| Crystal | Case | Theory | Remark | Result |
|---|---|---|---|---|
| gas-phase reaction InBr2 → InBr + Br | - | a collision-limit estimate on ωB97M-V//PBE0-D3(BJ) | not checked against measurements | upper-bound log10 k(p→∞) at 200 °C, with k in s⁻¹ 0.2; upper-bound log10 k(p→∞) at 300 °C, with k in s⁻¹ 2.8; upper-bound log10 k(p→∞) at 400 °C, with k in s⁻¹ 4.6 |
| gas-phase reaction W(CO)5(thf) → W(CO)5 + THF | thf: tetrahydrofuran | a collision-limit estimate on PBE0-D3(BJ) | not checked against measurements | upper-bound log10 k(p→∞) at 200 °C, with k in s⁻¹ 5.6; upper-bound log10 k(p→∞) at 300 °C, with k in s⁻¹ 7.9; upper-bound log10 k(p→∞) at 400 °C, with k in s⁻¹ 9.5 |
| gas-phase reaction InI2 → InI + I | - | a collision-limit estimate on PBE0-D3(BJ) | not checked against measurements | upper-bound log10 k(p→∞) at 200 °C, with k in s⁻¹ 3.1; upper-bound log10 k(p→∞) at 300 °C, with k in s⁻¹ 5.2; upper-bound log10 k(p→∞) at 400 °C, with k in s⁻¹ 6.7 |
| gas-phase reaction GeCl3(NSi2H6) → GeCl3 + NSi2H6 | NSi2H6: disilylamido | a collision-limit estimate on CCSD(T)//PBE0-D3(BJ) | not checked against measurements | upper-bound log10 k(p→∞) at 200 °C, with k in s⁻¹ -22.9; upper-bound log10 k(p→∞) at 300 °C, with k in s⁻¹ -15.4; upper-bound log10 k(p→∞) at 400 °C, with k in s⁻¹ -10.2 |
| gas-phase reaction SiCl2(PH3) → SiCl2 + PH3 | - | a collision-limit estimate on CCSD(T)//PBE0-D3(BJ) | not checked against measurements; at the collision or kT/h limit | upper-bound log10 k(p→∞) at 200 °C, with k in s⁻¹ 13.0; upper-bound log10 k(p→∞) at 300 °C, with k in s⁻¹ 13.1; upper-bound log10 k(p→∞) at 400 °C, with k in s⁻¹ 13.1 |
| gas-phase reaction TiH2 → TiH + H | - | a collision-limit estimate on CCSD(T)//PBE0-D3(BJ) | not checked against measurements; a large T1 diagnostic | upper-bound log10 k(p→∞) at 200 °C, with k in s⁻¹ -14.7; upper-bound log10 k(p→∞) at 300 °C, with k in s⁻¹ -9.4; upper-bound log10 k(p→∞) at 400 °C, with k in s⁻¹ -5.6 |
| gas-phase reaction Ti(SiH3)(OMe)3 → Ti(OMe)3 + SiH3 | - | a collision-limit estimate on ωB97M(2)//PBE0-D3(BJ) | not checked against measurements | upper-bound log10 k(p→∞) at 200 °C, with k in s⁻¹ -2.8; upper-bound log10 k(p→∞) at 300 °C, with k in s⁻¹ 1.2; upper-bound log10 k(p→∞) at 400 °C, with k in s⁻¹ 4.0 |
| the gas-phase reaction SiMe3(OEt) → SiMe3 + OEt | - | a collision-limit estimate on PBE0-D3(BJ) | not checked against measurements | upper-bound log10 k(p→∞) at 200 °C, with k in s⁻¹ -31.0; upper-bound log10 k(p→∞) at 300 °C, with k in s⁻¹ -22.1; upper-bound log10 k(p→∞) at 400 °C, with k in s⁻¹ -15.9 |
| the gas-phase reaction Fe(iPr-fmd)3 → Fe(iPr-fmd)2 + iPr-fmd | iPr-fmd: N,N'-diisopropylformamidinato | a collision-limit estimate on ωB97M(2)//PBE0-D3(BJ) | not checked against measurements; a ground state's spin is unsure | upper-bound log10 k(p→∞) at 200 °C, with k in s⁻¹ 1.8; upper-bound log10 k(p→∞) at 300 °C, with k in s⁻¹ 5.4; upper-bound log10 k(p→∞) at 400 °C, with k in s⁻¹ 7.8 |
| gas-phase reaction SnMe(NH2)3 → Sn(NH2)3 + Me | - | a collision-limit estimate on ωB97M(2)//PBE0-D3(BJ) | not checked against measurements | upper-bound log10 k(p→∞) at 200 °C, with k in s⁻¹ -13.1; upper-bound log10 k(p→∞) at 300 °C, with k in s⁻¹ -7.7; upper-bound log10 k(p→∞) at 400 °C, with k in s⁻¹ -3.9 |
| gas-phase reaction Li(dmae) → Li + dmae | dmae: 2-dimethylaminoethoxo | a collision-limit estimate on ωB97M-V//PBE0-D3(BJ) | not checked against measurements | upper-bound log10 k(p→∞) at 200 °C, with k in s⁻¹ -28.7; upper-bound log10 k(p→∞) at 300 °C, with k in s⁻¹ -20.7; upper-bound log10 k(p→∞) at 400 °C, with k in s⁻¹ -15.1 |
| gas-phase reaction BMe3(PMe3) → BMe3 + PMe3 | - | a collision-limit estimate on CCSD(T)//PBE0-D3(BJ) | not checked against measurements; at the collision or kT/h limit | upper-bound log10 k(p→∞) at 400 °C, with k in s⁻¹ 13.1 |